Computed values

- CsCl-type iron monosilicide(110) surface, NM calculation: r2SCAN work function Φ 4.97 eV
- Cu1 Fe1 Pt2(111) surface (P4/mmm): r2SCAN work function Φ 5.14 eV
- Cu3MnGa2Se6 (Fdd2), (100) surface: r2SCAN work function Φ 5.41 eV
- Sn1 Ti3(221) surface (Pm3̄n): r2SCAN work function Φ 3.70 eV
- In1 Sb1 Sn3(100) surface (Imma): r²SCAN+rVV10 work function Φ 4.16 eV
- Sr2NiPd3 (R-3m), (10-11) surface, no spin: r2SCAN work function Φ 2.51 eV
- Mn3 Nb2 V1(022̄1) surface (R3̄m): r2SCAN work function Φ 3.85 eV
- B5 Mn2(111̄) surface (C2/m), NM calculation: PBEsol work function Φ 4.75 eV
- Ca2 O6 Ru1 Tc1(211̄) surface (P2₁/c): r2SCAN work function Φ 4.44 eV
- Co5 Fe1 Ga6(110) surface (Immm): r2SCAN work function Φ 4.52 eV
- Ba1 K1 Nb2 O6(211) surface (Fm3̄m): r2SCAN work function Φ 3.09 eV
- Ta2ReSi (P42/n), (100) surface: r2SCAN work function Φ 4.57 eV
- Ta3CoB3 (Cmcm), (041) surface: r2SCAN work function Φ 4.25 eV
- MnRhSi (Pnma), (112) surface: r2SCAN work function Φ 4.63 eV
- Ni2Mo3O8 (P63mc), (10-10) surface: r2SCAN work function Φ 5.17 eV
- Hf1 Zn3(112̄0) surface (P6₃/mmc): r2SCAN work function Φ 4.43 eV